Computed values

[DFT (r2SCAN)] Pd₃GaSb [P2₁/m, #11]: Vzz(Ga) = 6.49 ×10²¹ V/m², asymmetry parameter of the electric field gradient at Ga = 0.47, absolute value of the nuclear quadrupole coupling constant of gallium = 26.8 MHz, frequency of the uppermost Ga NQR line = 13.9 MHz, Vzz(Sb) = -10.1 ×10²¹ V/m², asymmetry parameter of the electric field gradient at Sb = 0.90
[r²SCAN+rVV10] K₄Ac₃PaS₈ [R-3m, #166]: dNN(Pa–S) = 2.84 Å, dNN(Ac–S) = 2.98 Å, dNN(K–S) = 3.21 Å
[r²SCAN+U] Ac₂FeNpO₈ [P-1, #2]: E above hull = 112 meV atom⁻¹, volumetric mass density = 7.98 g/cc, ΔEf with SOC = -2.962 eV atom⁻¹
[DFT (r2SCAN)] Sc4AuSnO [Cmcm]: average QTAIM charge of Sc = 1.55 e, average QTAIM charge of Au = -2.57 e, average QTAIM charge of Sn = -2.10 e, average QTAIM charge of O = -1.52 e
[r²SCAN+rVV10] Au3SnSb [P21/m]: formation energy from the elements = 0.01 eV atom⁻¹
[DFT (r2SCAN)] Yb₅Rh₄Ge₁₀ [P4/mbm, #127]: calculated bandgap = 0.00 eV
[r²SCAN+rVV10] Ba3CaU2S9 [P-3m1]: occupied S 3p band centre relative to the VBM = -2.11 eV
[DFT (r2SCAN)] CuAuIn₂S₄ [Fmm2, #42]: occupation n_5p per In atom = 1.5, occupation n_3p per S atom = 4.7, occupied S 3p band centre relative to the VBM = -3.53 eV
[r²SCAN shifted to the HSE06 gap] LaMgON [Pmc2₁, #26]: long-wavelength refractive index = 2.22, optical permittivity ε_opt = 4.91, real refractive index (589 nm) = 2.37, zero-frequency electronic birefringence Δn(0) = 0.057, optical birefringence at 589 nm = 0.084, photon energy hν at the 1 per micron onset of direct absorption = 2.34 eV
[r²SCAN shifted to the HSE06 gap] SrLaNpO6 [P-31c]: long-wavelength refractive index = 2.06, optical permittivity ε_opt = 4.25, real refractive index (589 nm) = 2.13, zero-frequency electronic birefringence Δn(0) = 0.094, optical birefringence at 589 nm = 0.100, Abbe's number = 18
[DFT (r2SCAN)] sodium selenate (Na₂SeO₄) [Fddd, #70]: bandgap pressure coefficient αP = 44.3 meV/GPa, calculated bandgap volume deformation potential αV = -1.88 eV, calculated direct-gap volume deformation potential aV = -2.34 eV, bulk modulus under hydrostatic loading = 42.5 GPa
[DFT (r2SCAN)] CrRuIr4 [C2/m]: total magnetic moment per atom = 0.00 μB per atom
[DFT (r2SCAN)] rhombohedral Cr2Se3 [R-3]: occupation n_3d per Cr atom = 4.7, Cr 3d-band center vs. EF (occupied states) = -2.39 eV, occupation n_4p per Se atom = 4.6, Se 4p-band center vs. EF (occupied states) = -3.11 eV
[r²SCAN+U] K2Cu(SeO3)2 [C2/m]: E above hull = 0.0 meV atom⁻¹, volumetric mass density = 3.96 g/cc
[r²SCAN+U] FrNiTiOF5 [Imma]: occupation n_3d per Ni atom = 8.1, occupied Ni 3d band centre relative to the VBM = -1.71 eV, occupation n_3d per Ti atom = 1.8, occupied Ti 3d band centre relative to the VBM = -3.24 eV, occupation n_2p per O atom = 4.9, occupied O 2p band centre relative to the VBM = -1.06 eV
[r²SCAN+U] MgZnMn₂O₆ [R3, #146]: stiffness coefficient c11 = 347 GPa, stiffness coefficient c12 = 136 GPa, stiffness coefficient c13 = 108 GPa, stiffness coefficient c33 = 280 GPa, stiffness coefficient c44 = 65.6 GPa, stiffness coefficient c14 = 13.9 GPa